Computed values

r²SCAN gives a vacancy of O next to a vacancy of O in Si2N2O in Cmc21 (charge +2, atom: N with 3 Si at 1.65 to 1.77 Å, 2.7 Å from the defect) (remark: the vacancy's electrons may be shared out unevenly) a Bader charge of N (ground state) of -2.28 e and a change in the Bader charge of N (from the perfect crystal) of 0.03 e.